Calculated properties

We ran DFT (r2SCAN) on K2 Np1 O6 Tl3 (space group #12) and found that its n-type DOS effective mass is 38 m_e, its effective DOS Nc (T = 300 K) is 5.9e+21 cm^-3, its energy offset of the second conduction band from the first is 0.65 eV, its hole effective mass is 1.1 m_e, its DOS effective mass m*_DOS (holes) is 1.1 m_e and its valence-band effective DOS at 300 K is 3e+19 cm^-3.

When Fe4 V1 Zr3 (space group #123) is calculated with DFT (r2SCAN), the 4d-projected electron count per Zr site in the occupied bands is 3.2, the occupied Zr 4d band center relative to the Fermi level is -2.13 eV, the 3d-projected electron count per V site in the occupied bands is 3.9, the occupied V 3d band center relative to the Fermi level is -2.13 eV, the 3d-projected electron count per Fe site in the occupied bands is 6.8 and the occupied Fe 3d band center relative to the Fermi level is -2.14 eV.

We ran r2SCAN+rVV10 on Ag1 I3 K2 (space group #62) and found that its elastic constant C44 is 6.6 GPa, its elastic constant C55 is 8.4 GPa and its elastic constant C66 is 9.9 GPa.

When Nb2 O23 Rb4 Si8 (space group #2) is calculated with DFT (r2SCAN), the computed direct gap Eg^dir is 4.50 eV.

We ran r2SCAN shifted to the HSE06 gap on P3TeO9 (space group Cc) and found that its RI (long-wavelength limit) is 1.76, its ε_inf is 3.10, its refractive index at 589 nm is 1.80, its long-wavelength refractive-index anisotropy is 0.080, its Δn(589 nm) is 0.086 and its direct absorption edge (α = 1 μm⁻¹) is 3.86 eV.

When Ag1 Au1 Mg1 Pd1 (space group #216) is calculated with DFT (r2SCAN), the bare Drude plasma energy is 7.88 eV, the plasmonic figure of merit −ε′/ε″ at 633 nm is 1.2, the solar absorptance of an opaque sample is 22 %, the daylight transmission at 10 nm thickness is 45 % and the average imaginary part of the interband relative permittivity (800–2500 nm) is 10.

When Cd3 F2 O2 (space group #14) is calculated with DFT (r2SCAN), the electron band mass is 0.28 m_e.

When K2SnAsH (space group P21/m) is calculated with r2SCAN+rVV10, the EFG Vzz (H) is 0.62 ×10²¹ V/m², the hydrogen electric field gradient (EFG) asymmetry parameter is 0.09, the unsigned quadrupole coupling constant (QCC) of H is 0.043 MHz and the highest-frequency H NQR line is 0.033 MHz.

When La3 Ni1 Pt2 Zn3 (space group #189) is calculated with DFT (r2SCAN), the plasma frequency ωp is 3.56 eV, the rms band velocity at the Fermi level is 3.71 ×10⁵ m/s, the bulk resistivity × electron mean free path is 15.6 ×10⁻¹⁶ Ω m², the smallest intraband plasma frequency is 3.03 eV, the Drude plasma energy (maximum over directions) is 4.44 eV and the ρ × λ (best axis) is 10.1 ×10⁻¹⁶ Ω m².

When Ni3 Te2 (space group #11) is calculated with DFT (r2SCAN), the B0 is 78 GPa.

When ordered Zr2Ga0.5Al0.5 (space group #124) is calculated with DFT (r2SCAN), the PDOS(EF) of zirconium 4d orbitals per eV per atom of Zr is 0.98, the PDOS(EF) of gallium 4s orbitals per eV per atom of Ga is 0.021, the PDOS(EF) of gallium 4p orbitals per eV per atom of Ga is 0.32 and the PDOS(EF) of aluminum 3p orbitals per eV per atom of Al is 0.39.

We ran DFT (r2SCAN) on Ge3 Pd4 Sb1 Sr2 (space group #115) and found that its EFG Vzz (Sr) is 1.15 ×10²¹ V/m², its strontium electric field gradient (EFG) asymmetry parameter is 0.46, its unsigned quadrupole coupling constant (QCC) of Sr is 8.45 MHz, its highest-frequency Sr NQR line is 1.38 MHz, its EFG Vzz (Sb) is -19.2 ×10²¹ V/m² and its antimony electric field gradient (EFG) asymmetry parameter is 0.00.

We ran DFT (r2SCAN) on La3Ni8Zn3 (space group Immm) and found that its g(EF) is 0.61 per eV per atom.

When Ge2 P2 S6 (space group #7) is calculated with r2SCAN+rVV10, the electron effective mass along a direction 2° from [10−1] is 0.46 m_e, the electron effective mass along b is 1.3 m_e and the me* (21° from a*) is 1.5 m_e.

We ran DFT (r2SCAN) on CsNa4Ag3F12 (space group Im-3) and found that its saturation magnetisation μ_0M_s is 0.080 T and its spin polarization at the Fermi level is 100 %.

We ran DFT (r2SCAN) on the 193Ir Mössbauer resonance in Ca2 Ir1 N2 Rh1 (space group #47) and found that its Ir Mössbauer shift δ (w.r.t. Ir metal) is 1.64 mm/s.

We ran DFT (r2SCAN) on K2 Mg2 O12 S3 (space group #198) and found that its formation energy from the elements is -2.12 eV per atom.

When β-Ta (space group #136) is calculated with DFT (r2SCAN), the B0 is 205 GPa. In experiments on Ta (Im-3m), the bulk modulus is 190 GPa (298 K).

We ran hybrid DFT (HSE06) on Ni1 Si2 Ti2 (space group #127) and found that its computed band gap Eg is 0.00 eV.

When Mg1 Pr1 Rh1 (space group #62) is calculated with DFT (r2SCAN), the formation energy from the elements is -0.59 eV per atom.

We ran DFT (r2SCAN) on Ni2 Sr1 Zn2 (space group #139) and found that its lightness (L*) is 82, its CIELAB a* is 2, its colour coordinate b* is 0.00 and its CIELAB chroma is 2.

When Th2Zn17-type Sm2Fe17N3 is calculated with DFT (r2SCAN), the formation energy from the elements is -0.26 eV per atom.

When C16H12Cl4N2 (space group #14) is calculated with r2SCAN+rVV10, the 3p-projected electron count per Cl site in the occupied bands is 5.0 and the normalized first moment of the occupied Cl 3p projected density of states about the VBM is -3.71 eV.

We ran DFT (r2SCAN) on Al3 Ni1 Y3 Zn2 (space group #189) and found that its B0 is 85 GPa.

When Lu1 N2 Y1 (space group #166) is calculated with DFT (r2SCAN), the EFG Vzz (N) is -0.022 ×10²¹ V/m², the nitrogen electric field gradient (EFG) asymmetry parameter is 0.00, the unsigned quadrupole coupling constant (QCC) of N is 0.011 MHz and the highest-frequency N NQR line is 0.008 MHz.

When Ca1 In5 Pd6 (space group #65) is calculated with DFT (r2SCAN), the plasma frequency ωp is 5.94 eV, the rms band velocity at the Fermi level is 8.71 ×10⁵ m/s, the bulk resistivity × electron mean free path is 12.4 ×10⁻¹⁶ Ω m², the smallest intraband plasma frequency is 5.60 eV, the Drude plasma energy (maximum over directions) is 6.41 eV and the ρ × λ (best axis) is 11.0 ×10⁻¹⁶ Ω m².

When Au3 Cs1 Na2 Sb2 (space group #166) is calculated with r2SCAN + spin-orbit coupling, the valence-band spin-splitting energy is 0.00 meV, the valence-band spin-splitting coefficient α is 0.00 eV Å, the conduction-band spin splitting is 0.00 meV and the k-linear conduction-band spin-splitting coefficient is 0.00 eV Å.

We ran hybrid DFT (HSE06) on CaLa2VO6 (space group R-3) and found that its computed band gap Eg is 2.85 eV.

When Mn5 O8 (space group #12) is calculated with hybrid DFT (HSE06), the computed band gap Eg is 2.45 eV.

We ran DFT (r2SCAN) on Rb2CeNpN4 (space group P2/m) and found that its splitting between the top valence band and the next same-spin band is 0.28 eV.

We ran r2SCAN+U+rVV10 shifted to the HSE06 gap on F5 W1 (space group #15) and found that its RI (long-wavelength limit) is 1.70, its ε_inf is 2.89, its refractive index at 589 nm is 1.73, its long-wavelength refractive-index anisotropy is 0.112, its Δn(589 nm) is 0.139 and its direct absorption edge (α = 1 μm⁻¹) is 2.65 eV.

When Ge2 Ir1 Sc3 Zn3 (space group #189) is calculated with DFT (r2SCAN), the 4s-projected electron count per Ge site in the occupied bands is 1.5, the occupied Ge 4s band center relative to the Fermi level is -8.96 eV, the 4p-projected electron count per Ge site in the occupied bands is 3.7 and the occupied Ge 4p band center relative to the Fermi level is -2.77 eV.